[optB88-vdW//rev-vdW-DF2] the reaction Ru(C6H6)(chd)* → Ru(cyclo[CCHCHCHCHCH])(chd)* + H* on Ru(0001) precovered with 3.8 CO per nm², 1.59 nm² cell, chd: 1,3-cyclohexadiene (remark: the same calculation in rev-vdW-DF2 missed its lab check on clean surfaces' barriers; the clean surface's cell may differ in width): change in transition-state energy from the clean surface, with both energies relative to the gas = -0.11 eV
[optB88-vdW//rev-vdW-DF2] dissociation of adsorbed CH3OH into adsorbed CH3O and H on Mo(110) with 2.3 preadsorbed Cp ligands per nm², 1.75 nm² cell (remark: the same calculation in rev-vdW-DF2 missed its lab check on clean surfaces' barriers; the barrier may be too high, as the path starts above the reactants' lowest state; the clean surface's cell may differ in width): change in transition-state energy from the clean surface, with both energies relative to the gas = 0.25 eV
[RPBE//rev-vdW-DF2] the reaction MoO2* → MoO* + O* on Si-terminated tetragonal MoSi2(112) precovered with 12.1 O per nm², 1.24 nm² cell (remark: the layer has a lower arrangement that the search missed; the surface itself rearranges; the layer rearranges into a higher form than its reference, and a lower one may exist; may include a further rebuilding of the surface; the clean surface was searched harder than the layer): change in transition-state energy from the clean surface, with both energies relative to the gas = 1.67 eV
[RPBE//rev-vdW-DF2] reaction Rh(acac)3* → Rh(CH3C(O)CHC(CH2)O)(acac)2* + H* on Rh(111) precovered with 1.3 acac per nm², 1.57 nm² cell, acac: acetylacetonate: change in transition-state energy from the clean surface, with both energies relative to the gas = 1.17 eV